Simulation summary

Compound  Functional  Remark  Result
Nb on Mo's site in free-standing monolayer 2H-MoS2  HSE06  such sites, shapes and spins missed their lab check  nearest-neighbor Nb–S distance in charge state +1 2.43 Å; Nb Bader charge, charge state +1 1.75 e; spin magnetic moment per supercell, charge state 0 1 μB; nearest-neighbor Nb–S distance in charge state 0 2.41 Å; Nb Bader charge, charge state 0 1.73 e; spin magnetic moment per supercell, charge state -1 0.0 μB
Nb replacing one Mo atom in an isolated Janus MoSSe monolayer of 2H type  HSE06  such sites, shapes and spins missed their lab check  nearest-neighbor Nb–S distance in charge state -1 2.44 Å; Nb Bader charge, charge state -1 1.61 e